According to rev-vdW-DF2, an ordered monolayer of the thiol C8H18S (R-SH → RS* + ½ H2, R = octyl) on bare Ta(110) (5.21 molecules per nm², 2 per cell) (remark: this kind of calculation missed its lab check; such tilts were far too large) has a mean polar angle of the tail axes w.r.t. the surface normal of 29.5 degrees.